crystal  case  theory  remark  ¹¹⁵In nuclear quadrupole coupling constant (C_Q) [MHz]
melt-quenched amorphous InGaZnO4 (quench rate 270 K/ps)  In atom (bonded to 6 O; 2.89 Å from the defect) at interstitial H (charge +1; as a hydroxyl; nearest metals Ga at 2.4 Å, Zn at 2.5 Å, Zn at 2.6 Å, In at 2.9 Å and Zn at 2.9 Å)  HSE06 on r2SCAN geometries  such values missed their lab check, which had only other elements; a learned potential made the glass; includes a lasting rearrangement of the glass  261